r²SCAN predicts that an Ag interstitial in ZnInGaO₄ (space group R3m) (remark: the spin is unsure; a lower state may be missing) has a unpaired electrons (charge +3) of 2, a unpaired electrons (charge +2) of 1, a unpaired electrons (charge +1) of 0.0, a local moment on the Ag atom (charge +3, in its PAW sphere) of 0.53 μB and a local moment on the Ag atom (charge +2, in its PAW sphere) of 0.33 μB. r²SCAN predicts that interstitial Fe in B4C (space group Cm) (remark: a lower state may be missing) has a unpaired electrons (charge +1) of 3, a unpaired electrons (charge 0) of 2, a unpaired electrons (charge -1) of 1, a unpaired electrons (charge -2) of 0.0, a local moment on the Fe atom (charge +1, in its PAW sphere) of 2.19 μB and a local moment on the Fe atom (charge 0, in its PAW sphere) of 1.58 μB. r²SCAN predicts that a W interstitial in 4H-SiC (remark: the spin is unsure; a lower state may be missing) has a unpaired electrons (charge +4) of 0.0, a unpaired electrons (charge +3) of 1, a unpaired electrons (charge +2) of 0.0, a unpaired electrons (charge +1) of 1, a unpaired electrons (charge 0) of 0.0 and a local moment on the W atom (charge +3, in its PAW sphere) of 0.47 μB. r²SCAN gives a substitutional Si impurity at the O site in monoclinic HfO₂ (space group P2₁/c) (4e site, 3 Hf + 1 O neighbors, mean distance 2.19 Å) a unpaired electrons (charge -4) of 0.0 and a local moment on the Si atom (charge -3, in its PAW sphere) of -0.01 μB. r²SCAN gives Re on Si's site in diamond cubic Si (space group Fd-3m) (remark: the spin is unsure) a unpaired electrons (charge +1) of 2, a unpaired electrons (charge 0) of 1, a unpaired electrons (charge -1) of 0.0, a local moment on the Re atom (charge +1, in its PAW sphere) of 1.58 μB and a local moment on the Re atom (charge 0, in its PAW sphere) of 0.81 μB. r²SCAN predicts that a Na interstitial in alpha-quartz SiO₂ (remark: a lower state may be missing) has a unpaired electrons (charge +1) of 0.0 and a unpaired electrons (charge 0) of 1. r²SCAN gives Ag on Al's site in zinc-blende AlAs (space group F-43m) (remark: the spin is unsure) a unpaired electrons (charge 0) of 2, a unpaired electrons (charge -1) of 1, a unpaired electrons (charge -2) of 0.0 and a local moment on the Ag atom (charge 0, in its PAW sphere) of 0.22 μB. r²SCAN predicts that a substitutional As impurity at the O site in rutile SnO₂ (space group P4₂/mnm) has a unpaired electrons (charge +5) of 0.0 and a unpaired electrons (charge +3) of 0.0. r²SCAN predicts that Ce on Mg's site in MgO (space group Fm-3m) (remark: the spin is unsure) has a unpaired electrons (charge +2) of 0.0, a unpaired electrons (charge +1) of 1 and a local moment on the Ce atom (charge +1, in its PAW sphere) of 0.97 μB. r²SCAN predicts that interstitial Ti in rhombohedral LaAlO3 (space group R-3c) (remark: the spin is unsure; a lower state may be missing) has a unpaired electrons (charge +1) of 3, a unpaired electrons (charge 0) of 2, a local moment on the Ti atom (charge +1, in its PAW sphere) of 1.84 μB and a local moment on the Ti atom (charge 0, in its PAW sphere) of 1.29 μB. r²SCAN predicts that a substitutional Co impurity at the Al site in rhombohedral AlF₃ has a unpaired electrons (charge 0) of 4, a unpaired electrons (charge -1) of 3, a local moment on the Co atom (charge 0, in its PAW sphere) of 3.28 μB and a local moment on the Co atom (charge -1, in its PAW sphere) of 2.77 μB. r²SCAN gives a substitutional P impurity at the O site in zircon-type HfSiO₄ a unpaired electrons (charge +5) of 0.0, a unpaired electrons (charge +3) of 0.0, a unpaired electrons (charge +1) of 0.0, a unpaired electrons (charge 0) of 1, a unpaired electrons (charge -1) of 0.0 and a local moment on the P atom (charge 0, in its PAW sphere) of 0.38 μB. r²SCAN gives a substitutional Si impurity at the F site in rutile MgF₂ (space group P4₂/mnm) (remark: the spin is unsure) a unpaired electrons (charge +3) of 0.0, a unpaired electrons (charge +2) of 1, a unpaired electrons (charge +1) of 0.0, a unpaired electrons (charge 0) of 1, a unpaired electrons (charge -1) of 2 and a unpaired electrons (charge -2) of 1. r²SCAN predicts that a substitutional Mo impurity at the Ga site in CuAu-ordered Ga₀.₅Al₀.₅As (atomically ordered alloy) (remark: the spin is unsure) has a unpaired electrons (charge +1) of 2 and a local moment on the Mo atom (charge +1, in its PAW sphere) of 1.74 μB. r2SCAN+rVV10 gives a substitutional Hf impurity at the Zn site in ZnTe (space group F4̄3m) (remark: the spin is unsure) a unpaired electrons (charge +2) of 0.0, a unpaired electrons (charge +1) of 1, a unpaired electrons (charge -1) of 1, a unpaired electrons (charge -2) of 0.0, a local moment on the Hf atom (charge +1, in its PAW sphere) of 0.59 μB and a local moment on the Hf atom (charge -1, in its PAW sphere) of 0.54 μB. r²SCAN predicts that a K interstitial in t-ZrO₂ (remark: a lower state may be missing; the spin is unsure) has a unpaired electrons (charge +1) of 0.0, a unpaired electrons (charge 0) of 1 and a local moment on the K atom (charge 0, in its PAW sphere) of 0.15 μB. r²SCAN predicts that a substitutional Sb impurity at the Ti site in rutile TiO₂ (space group P4₂/mnm) has a unpaired electrons (charge +1) of 0.0 and a unpaired electrons (charge 0) of 1. r²SCAN gives a substitutional Cr impurity at the Ga site in ZB GaAs a unpaired electrons (charge +1) of 2, a unpaired electrons (charge 0) of 3, a unpaired electrons (charge -1) of 4, a local moment on the Cr atom (charge +1, in its PAW sphere) of 2.64 μB, a local moment on the Cr atom (charge 0, in its PAW sphere) of 2.95 μB and a local moment on the Cr atom (charge -1, in its PAW sphere) of 3.25 μB. r²SCAN gives a substitutional Si impurity at the N site in wurtzite GaN (space group P6₃mc) (remark: the spin is unsure) a unpaired electrons (charge +5) of 0.0, a unpaired electrons (charge +2) of 3, a unpaired electrons (charge +1) of 2, a unpaired electrons (charge 0) of 1, a unpaired electrons (charge -1) of 0.0 and a local moment on the Si atom (charge +2, in its PAW sphere) of 0.59 μB. r²SCAN gives a Cu interstitial in Pb₂ZrTiO₆ (space group R3m) (remark: the spin is unsure; a lower state may be missing) a unpaired electrons (charge +3) of 0.0, a unpaired electrons (charge +2) of 1, a unpaired electrons (charge +1) of 0.0, a unpaired electrons (charge -1) of 0.0 and a local moment on the Cu atom (charge +2, in its PAW sphere) of 0.55 μB. r²SCAN predicts that P on O's site in Si2ON2 (space group Cmc21) has a unpaired electrons (charge +3) of 0.0, a unpaired electrons (charge +2) of 1, a unpaired electrons (charge +1) of 0.0, a unpaired electrons (charge 0) of 1, a unpaired electrons (charge -1) of 0.0 and a local moment on the P atom (charge +2, in its PAW sphere) of 0.39 μB. r2SCAN+rVV10 gives a substitutional Ge impurity at the Cd site in wurtzite CdS a unpaired electrons (charge +2) of 0.0, a unpaired electrons (charge +1) of 1, a unpaired electrons (charge 0) of 0.0 and a local moment on the Ge atom (charge +1, in its PAW sphere) of 0.18 μB. r²SCAN gives a substitutional Zn impurity at the Cu site in cuprite (Cu₂O) a unpaired electrons (charge +1) of 0.0, a unpaired electrons (charge 0) of 1 and a local moment on the Zn atom (charge 0, in its PAW sphere) of 0.10 μB. r²SCAN gives a B interstitial in ordered Hf₀.₅Zr₀.₅O₂ (space group Cmmm) (remark: the spin is unsure; a lower state may be missing) a unpaired electrons (charge +3) of 0.0, a unpaired electrons (charge -3) of 0.0, a unpaired electrons (charge -4) of 1, a unpaired electrons (charge -5) of 0.0 and a local moment on the B atom (charge -4, in its PAW sphere) of -0.03 μB. r2SCAN+rVV10 gives a substitutional Mo impurity at the Ge site in cristobalite-like GeSe₂ (space group I4̄2d) (remark: the spin is unsure) a unpaired electrons (charge +2) of 0.0, a unpaired electrons (charge +1) of 1, a unpaired electrons (charge -1) of 1, a local moment on the Mo atom (charge +1, in its PAW sphere) of 0.79 μB and a local moment on the Mo atom (charge -1, in its PAW sphere) of 0.81 μB. r²SCAN gives Cl on O's site in cubic Y2O3 (space group Ia-3) a unpaired electrons (charge +1) of 0.0 and a unpaired electrons (charge 0) of 1. r²SCAN predicts that a substitutional Li impurity at the Al site in α-Al₂O₃ has a unpaired electrons (charge -1) of 1 and a unpaired electrons (charge -2) of 0.0. r²SCAN gives a substitutional P impurity at the O site in yttrium aluminum garnet (Y₃Al₅O₁₂) a unpaired electrons (charge +5) of 0.0, a unpaired electrons (charge +3) of 0.0, a unpaired electrons (charge +1) of 0.0, a unpaired electrons (charge 0) of 1, a unpaired electrons (charge -1) of 0.0 and a local moment on the P atom (charge 0, in its PAW sphere) of 0.34 μB. r2SCAN+rVV10 gives Ge on S's site in 2H-MoS2 (space group P63/mmc) (remark: the spin is unsure) a unpaired electrons (charge 0) of 2, a unpaired electrons (charge -1) of 1, a unpaired electrons (charge -2) of 0.0, a local moment on the Ge atom (charge 0, in its PAW sphere) of 0.36 μB and a local moment on the Ge atom (charge -1, in its PAW sphere) of 0.25 μB. r2SCAN+rVV10 gives a C interstitial in 2H-WS₂ (space group P6₃/mmc) (remark: the spin is unsure; a lower state may be missing) a unpaired electrons (charge -1) of 1, a unpaired electrons (charge -2) of 0.0 and a local moment on the C atom (charge -1, in its PAW sphere) of 0.02 μB. r²SCAN predicts that a substitutional Ni impurity at the Ti site in cubic SrTiO₃ has a unpaired electrons (charge 0) of 0.0, a unpaired electrons (charge -2) of 2 and a local moment on the Ni atom (charge -2, in its PAW sphere) of 1.64 μB. r2SCAN+rVV10 predicts that a substitutional C impurity at the In site in zinc-blende InP has a unpaired electrons (charge +1) of 0.0, a unpaired electrons (charge 0) of 1, a unpaired electrons (charge -1) of 0.0 and a local moment on the C atom (charge 0, in its PAW sphere) of 0.33 μB.